## HfSnO4 in P4/nbm, no. 125
r2SCAN results
crystallographic density D_x: 9.033 g/cc
mean nearest-neighbour distance: 2.031 angstrom
cell length a: 5.141 angstrom
lattice constant c: 5.024 angstrom
⟨d⟩ from the Sn site to its 4 NNs: 1.997 angstrom

## BaFCl in P4/nmm, no. 129, on the lattice of PbFCl
GLLB-SC results
electron effective mass: 0.51 m0

## InGaPAs in P3m1, no. 156, -0.5% biaxial strain in the (11-20) plane
PET-OMat-S+D3(BJ) (machine-learned potential) results
strain energy: 0.509 meV/atom
average of the two in-plane principal stresses (tension taken as positive): -0.660 GPa

## Zr2Fe3Ge in P63/mmc, no. 194, -2.4% biaxial strain in the (0001) plane
r2SCAN results
electronic density of states near the Fermi level (within about 0.4 eV): 0.457 states/eV per atom
spin polarization near the Fermi level: 3.09 %
maximum site-projected spin moment: 2.186 μB
strain energy: 19.34 meV/atom
average of the two in-plane principal stresses (tension taken as positive): -8.974 GPa

## Bi2TiAlO6 in P4/mmm, no. 123
PBE results
formation energy per atom: -1.99 eV atom⁻¹

## fluorite-type PtSn2, on the lattice of PtIn2
PBEsol results
electronic density of states near the Fermi level (within about 0.2 eV): 0.331 states/eV per atom
average Fermi velocity: 8.792 10⁵ m/s

## ZnVO2S in P4/mmm
MACE-MPA-0 (machine-learned potential) results
bulk modulus K: 106 GPa

## CuAl3 in R-3m, no. 166
EAM (force field) results
volume: 15.5 Å3/atom